Computed values

Within r²SCAN+rVV10, the band of the skeletal bend at C bonded to Co, O and three Ru (one mode per cell) at the reacting site after the step CoCp(CO)2 → Co(C5H5)(CO)* + CO* on clean (0001) surface of ruthenium (slab model with a cell area of 1.0 nm²) (remark: the product may have lower forms) is found to have a share of the named motion in the band of 35 %.